DFT results

| formula | symmetry | method | remark | magnetic moment [μB per atom] |
|---|---|---|---|---|
| La2HgH2 | I4/mmm | r2SCAN | - | 0.00 |
| CuHg3Te2I3 | #1 | r2SCAN+rVV10 | - | 0.00 |
| BaRhP | #198 | r2SCAN | - | 0.00 |
| NaCdF3 | Pnma | r2SCAN | - | 0.00 |
| PbNbTe2 | #187 | r2SCAN+rVV10 | the magnetic order is undecided | 0.07 |
| Ti3C2 | #71 | r2SCAN | - | 0.00 |
| Ag3GeTe4 | I-42m | r2SCAN | - | 0.00 |
| NaHgF3 | #161 | r2SCAN | - | 0.00 |
| YAgTe2 | #156 | r2SCAN+rVV10 | - | 0.00 |
| Na3Cu4S4 | #10 | PBEsol | - | 0.00 |
| NiAs-type NiPb | - | r2SCAN | - | 0.00 |
| Mg2ZnTeO6 | #2 | PBE0 | - | 0.00 |
| SrNb2O6 | #60 | r2SCAN+rVV10 | - | 0.00 |
| Ca3PdS4 | C2/m | r2SCAN+rVV10 | - | 0.00 |
| SiBr2 | #62 | optB86b-vdW | - | 0.00 |
| Tl2SnS2 | Fddd | r2SCAN | - | 0.00 |
| Sr2MgWO6 | #87 | r2SCAN | - | 0.00 |
| Ca2Pt2Ga | C2/c | r2SCAN | - | 0.00 |
| NbSBr3 | #176 | r2SCAN+D4 | - | 0.00 |
| Sb(NH2)Se | #71 | r2SCAN+rVV10 | - | 0.00 |
| LiSr2CuH6 | #139 | r2SCAN | - | 0.00 |
| NaMgVO4 | Cmcm | r2SCAN | - | 0.00 |
| ThCrB4 | Pbam | r2SCAN | - | 0.00 |
| Mo2BTeSe4 | #164 | r2SCAN+D4 | - | 0.00 |